[r²SCAN with HSE06 band edges] Y2WO6 (P212121), interstitial H: unpaired electrons (charge +1) = 0.00, unpaired electrons (charge 0) = 1, unpaired electrons (charge -1) = 0.00
[r²SCAN] tetragonal CoNi5 (P4/mmm), (100) surface, half a plane of CoNi2 termination above 3 Ni: outer atoms move out from slab middle (Co) = -0.17 Å, outer atoms move out from slab middle (Ni) = -0.14 Å
[r²SCAN with HSE06 band edges] orthorhombic Bi2Al4O9 (Pbam), aluminum vacancy, site 4e at 0 0 0.26, in the growth that favours it most (remark: further charges may be stable): formation energy with Fermi level in mid gap = 3.67 eV
[r²SCAN+rVV10] orthorhombic antiperovskite Sr3SiO, (100) surface, 2 Sr termination above Si: empty surface states below conduction bottom = 0.37 eV, tensile surface stress averaged over directions = 0.8 N/m
[DD-RSH-CAM] CaF2 (Fm-3m), F vacancy: zero phonon line (hole capture at charge 0) = 10.43 eV, relaxation energy (hole capture at charge 0) = 1.99 eV, mean phonon energy (hole capture at charge 0) = 40 meV, lower bound on the Huang Rhys factor (hole capture at charge 0) = 49.8, classical barrier to nonradiative capture (hole capture at charge 0) = 8.94 eV, emission peak if radiative (hole capture at charge 0) = 8.44 eV
[r²SCAN+rVV10] cinnabar-type mercury selenide, (10-12) surface, Se termination above Hg: outer atoms move out from slab middle (Se) = 0.75 Å
[r²SCAN with HSE06 band edges] hexagonal Tb3CuSnS7 (P63), copper vacancy, in the growth that favours it most: formation energy with Fermi level at valence band top (charge +1) = 0.91 eV, formation energy with Fermi level at valence band top (charge -1) = 1.74 eV
[r²SCAN with HSE06 band edges] pyrochlore Y2Ge2O7 (Fd-3m), Zr on Y's site, in the growth that favours it most (remark: further charges may be stable): formation energy with Fermi level in mid gap = -0.17 eV
[r²SCAN] NdCuIn (P-62m), (0001) surface, ending in Cu2In3 over Nd3Cu: work function = 4.2 eV
[r²SCAN+rVV10 with HSE06 band edges] rhombohedral BiSb3Te6 (R-3m), antimony interstitial, in the growth that favours it most (remark: further charges may be stable): formation energy with Fermi level in mid gap = 1.86 eV
[r²SCAN+rVV10] tetragonal Sc5Sb4Te (I4/m), (310) surface, Sc5Sb4Te termination above Sc5Sb4Te: tensile surface stress averaged over directions = 1.5 N/m
[r²SCAN with HSE06 band edges] triclinic sodium orthogermanate (P-1), nickel incorporated on the germanium sublattice: zero phonon line (hole capture at charge -1) = 2.67 eV, relaxation energy (hole capture at charge -1) = 0.82 eV, mean phonon energy (hole capture at charge -1) = 57 meV, lower bound on the Huang Rhys factor (hole capture at charge -1) = 14.2, classical barrier to nonradiative capture (hole capture at charge -1) = 1.05 eV, emission peak if radiative (hole capture at charge -1) = 1.86 eV
[r²SCAN with HSE06 band edges] α-PbO2-type germanium dioxide, aluminum incorporated on the germanium sublattice (remark: further charges may be stable): emission width at 300 K (electron capture at charge 0) = 0.72 eV
[HSE] orthorhombic Ba4PtTi2O10 (Cmce), nitrogen incorporated on the oxygen sublattice, site 16g at 0.23 0.11 0.96: transition level above valence band (+1/0) = 0.92 eV, transition level below conduction band (+1/0) = 2.78 eV, transition level above valence band (0/-1) = 1.71 eV, transition level below conduction band (0/-1) = 1.99 eV
[HSE] monoclinic HfO2 (P21/c), interstitial N next to interstitial N (remark: N_i can rearrange into a lower defect): binding energy (positive if they attract) (N_i(+2) + N_i(+2) → N_i–N_i(+4)) = 0.01 eV, binding energy (positive if they attract) (N_i(+1) + N_i(+1) → N_i–N_i(+2)) = 1.96 eV, binding energy (positive if they attract) (N_i(0) + N_i(0) → N_i–N_i(0)) = 3.18 eV, binding energy (positive if they attract) (N_i(-1) + N_i(0) → N_i–N_i(-1)) = 2.42 eV, binding energy (positive if they attract) (N_i(-1) + N_i(-1) → N_i–N_i(-2)) = 1.59 eV
[r²SCAN+rVV10 with HSE06 band edges] orthorhombic Ba3ThSe5S2 (Imm2), thorium vacancy, in the growth that favours it most (remark: further charges may be stable): formation energy with Fermi level at valence band top (charge +4) = 3.02 eV, formation energy with Fermi level at valence band top (charge +3) = 2.84 eV, formation energy with Fermi level at valence band top (charge +2) = 2.70 eV, formation energy with Fermi level at valence band top (charge +1) = 3.04 eV, formation energy with Fermi level at valence band top (charge 0) = 3.75 eV, formation energy with Fermi level at valence band top (charge -1) = 4.68 eV